First-principles data

According to r2SCAN+U+rVV10 and HSE06, Rb3W2Cl9 in P63/mmc, no. 194 has a wavenumber of the most intense infrared band of 309 cm⁻¹, a maximum IR mode intensity of 363 km/mol, a sum of IR intensities of 1108 km/mol and a frequency of the highest polar LO mode of 329 cm⁻¹.

According to DFT (r2SCAN), Zn2Pd3O8 in C2/m, no. 12 has a wavenumber of the most intense infrared band of 500 cm⁻¹, a maximum IR mode intensity of 1300 km/mol, a sum of IR intensities of 7238 km/mol and a frequency of the highest polar LO mode of 688 cm⁻¹.

At the r2SCAN+rVV10 and r2SCAN level, In2SnTe4 in I-4, no. 82 shows a wavenumber of the most intense infrared band of 165 cm⁻¹, a maximum IR mode intensity of 648 km/mol, a sum of IR intensities of 1756 km/mol and a frequency of the highest polar LO mode of 182 cm⁻¹.

At the r2SCAN+rVV10 and HSE06 level, RbFeS2 in Immm, no. 71 shows a wavenumber of the most intense infrared band of 316 cm⁻¹, a maximum IR mode intensity of 340 km/mol, a sum of IR intensities of 657 km/mol and a frequency of the highest polar LO mode of 406 cm⁻¹.

At the r2SCAN+rVV10 and r2SCAN level, NaInTe2 in I4/mcm, no. 140 shows a wavenumber of the most intense infrared band of 90 cm⁻¹, a maximum IR mode intensity of 283 km/mol, a sum of IR intensities of 724 km/mol and a frequency of the highest polar LO mode of 183 cm⁻¹.

According to DFT (r2SCAN), ZnScAlS4 in Imma, no. 74 has a wavenumber of the most intense infrared band of 298 cm⁻¹, a maximum IR mode intensity of 1066 km/mol, a sum of IR intensities of 4280 km/mol and a frequency of the highest polar LO mode of 437 cm⁻¹.

At the DFT (r2SCAN) level, ScNbNi2Sn2 in R3m, no. 160 shows a wavenumber of the most intense infrared band of 250 cm⁻¹, a maximum IR mode intensity of 834 km/mol, a sum of IR intensities of 2121 km/mol and a frequency of the highest polar LO mode of 280 cm⁻¹.

At the DFT (r2SCAN) level, CuAuSeS3 in P21/m, no. 11 shows a wavenumber of the most intense infrared band of 334 cm⁻¹, a maximum IR mode intensity of 54.7 km/mol, a sum of IR intensities of 218 km/mol and a frequency of the highest polar LO mode of 443 cm⁻¹.

According to r2SCAN and HSE06, Mg2In3TiS8 in R-3m, no. 166 has a wavenumber of the most intense infrared band of 213 cm⁻¹, a maximum IR mode intensity of 1809 km/mol, a sum of IR intensities of 6575 km/mol and a frequency of the highest polar LO mode of 392 cm⁻¹.

At the r2SCAN+U and HSE06 level, tusionite (MnSn(BO3)2) shows a wavenumber of the most intense infrared band of 1239 cm⁻¹, a maximum IR mode intensity of 5467 km/mol, a sum of IR intensities of 8271 km/mol and a frequency of the highest polar LO mode of 1401 cm⁻¹.

At the DFT (r2SCAN) level, Mg4P6N12Se in I-43m, no. 217 shows a wavenumber of the most intense infrared band of 1036 cm⁻¹, a maximum IR mode intensity of 14412 km/mol, a sum of IR intensities of 28391 km/mol and a frequency of the highest polar LO mode of 1173 cm⁻¹.

At the r2SCAN+U and HSE06 level, LiCoF4 in P21/c shows a wavenumber of the most intense infrared band of 357 cm⁻¹, a maximum IR mode intensity of 354 km/mol, a sum of IR intensities of 2071 km/mol and a frequency of the highest polar LO mode of 683 cm⁻¹.